* cyclo[CH(SiCl)CHCHCHCH] adsorbed on Sc/Si-terminated ScSi(010) (axes c < a < b): rev-vdW-DF2 (remark: the program warned about an electronic state; some starts fell apart, so it may be short-lived) minimum bond length from adsorbed-species chlorine to surface scandium 2.53 Å, shortest Si_ads–Si_surf distance 2.54 Å, minimum bond length from adsorbed-species silicon to surface scandium 2.60 Å, minimum bond length from adsorbed-species carbon to surface scandium 2.15 Å, minimum bond length from adsorbed-species hydrogen to surface scandium 1.98 Å, length of the Cl–Si bond in the adsorbed state 2.37 Å
* Al/Sc-terminated Al3Sc(111) with adsorbed AlCl3I: rev-vdW-DF2 minimum bond length from adsorbed-species chlorine to surface scandium 2.66 Å, minimum bond length from adsorbed-species iodine to surface scandium 3.14 Å, d_max(Al-Cl) within the adsorbate 2.21 Å, length of the Al–I bond in the adsorbed state 2.69 Å